With PW91, we obtain for a sheet of GeSb$_{2}$Se$_{4}$ (remark: doubtful) a valence band maximum below the vacuum level of 4.95 eV.
Calculations on a sheet of MoS$_{2}$ (-1.6% in-plane uniaxial strain perpendicular to the shortest lattice vector) with DFT-HSE06 yield a valence band maximum below the vacuum level of 6.31 eV.
Calculations on a sheet of BiInS3 with DFT (LDA) yield a valence band maximum below the vacuum level of 6.34 eV.
With DFT-HSE06, we obtain for a sheet of Bi4S3Te3 (+2.4% biaxial strain in its plane) a valence band maximum below the vacuum level of 6.00 eV.
With PBE+SOC, we obtain for a sheet of HfSe$_{2}$ (+4% equibiaxial in-plane strain) a valence band maximum below the vacuum level of 5.61 eV.
Calculations on a sheet of BiSbS3 with DFT-PBEsol (remark: doubtful) yield a valence band maximum below the vacuum level of 6.09 eV.
With DFT-PBE, we obtain for a sheet of Sn$_{3}$Se$_{5}$S (remark: doubtful) a valence band maximum below the vacuum level of 6.18 eV.
With DFT (LDA), we obtain for a sheet of PbSe (+1% in-plane uniaxial strain perpendicular to the shortest lattice vector) a valence band maximum below the vacuum level of 4.59 eV.
With PW91, we obtain for a sheet of HfZrO$_{4}$ (ε$_{yy}$ = +2%, other strain components zero, y in-plane and ⊥ shortest lattice vector) a valence band maximum below the vacuum level of 8.07 eV.
With DFT-PBE, we obtain for a sheet of TiSeTe a valence band maximum below the vacuum level of 5.43 eV.
Calculations on a sheet of GeSnF$_{2}$I$_{2}$ with DFT (LDA) (remark: doubtful) yield a valence band maximum below the vacuum level of 6.04 eV.
Calculations on a sheet of MoSe$_{2}$ with DFT-PBE yield a valence band maximum below the vacuum level of 5.32 eV.
With HSE06@PBE, we obtain for a sheet of Ge$_{2}$Bi$_{3}$SbTe$_{8}$ (+3% equibiaxial in-plane strain) a valence band maximum below the vacuum level of 5.42 eV.
Calculations on a sheet of CdI$_{2}$ with DFT (LDA) yield a valence band maximum below the vacuum level of 6.60 eV.
Calculations on a sheet of PtTe$_{2}$ with DFT-PBEsol yield a valence band maximum below the vacuum level of 4.76 eV.
Calculations on a sheet of ZrSn$_{2}$PtSe$_{8}$ with DFT-PBE yield a valence band maximum below the vacuum level of 5.76 eV.